First-principles data

compound & symmetry & theory & remark & formation enthalpy [eV atom⁻¹] \\
\hline
NiZrSi$_2$ & Pmn2$_1$ & optB86b-vdW & doubtful: it includes the strain energy of another functional's geometry & -0.64 \\
Fe$_2$AlSi & Fm$\bar{3}$m & DFT-r2SCAN & - & -0.22 \\
Ag$_3$Ni$_5$ & Pmm2 & OFR2 & doubtful: it includes the strain energy of another functional's geometry & 0.27 \\
SnZnAg$_2$S$_2$Te$_2$ & Ama2 & MACE-MPA-0 (machine-learned potential) & - & -0.24 \\
SnAlAuSe$_4$ & I$\bar{4}$ & RPA@r²SCAN & - & -0.52 \\
Sn2SSeTe2 & P1 & DFT-PBEsol & - & -0.17 \\
Al$_3$B$_3$N$_5$Sb & Cm & PET-MAD-S 1.6 (machine-learned potential) & doubtful: it includes the strain energy of another functional's geometry & -0.62 \\
Hf$_4$C$_2$TeSe & P$\bar{6}$m2 & DFT-PBEsol & - & -1.09 \\